DFT results

r2SCAN+rVV10 run on 4H-SiC(0001) surface whose top silicon atoms each carry one chemisorbed OH, O atom (bonded to C and Al; accepting 2 H bonds from O) of intact adsorbed AlMe2(OiPr), coverage 1.02 per nm² (remark: an idealized termination) finished: bond length d(O-C) = 1.45 Å, bond length d(O-Al) = 1.79 Å, shortest H-bond length H···A (accepted from O) = 1.60 Å, height relative to the topmost heavy atom of the surface before adsorption = 1.8 Å
r2SCAN+rVV10 run on bixbyite (Ia-3) Y₂O₃ with a hydroxylated (111) face carrying bridging OH at an areal density of 3.1 nm⁻², O atom (in C2F3O2; bonded to C, and to 2 Y of the surface) of the adsorbed product of the step OH* + CF3COOH → O2CCF3* + H2O, coverage 0.52 per nm² (remark: the product may have lower forms) finished: bond length d(O-C) = 1.26 Å, shortest O–Y bond length to the surface = 2.62 Å, largest O(adsorbate)–Y(surface) bond distance = 2.63 Å, height relative to the topmost heavy atom of the surface before adsorption = 0.3 Å